First-principles data

formula  space group  functional  excess of the least direct gap over the band gap by DD-r2SCANH [eV]
Al3LiB2O8  P2_1/c, #14  DD-r2SCANH  0.00